DFT results

Formula, System, Functional, Remark, Absorption energy of B relative to BH3(g) − 3/2 H2(g) (negative = exothermic) [eV], Energy referenced to boron adsorbed on the surface [eV]
subsurface interstitial B in stepped Rh(211), "B in its lowest-energy position at 2.15–4.3 Å depth, 1.4 atoms nm⁻²", rev-vdW-DF2, this method missed its lab check on pure metals, -1.19, 0.93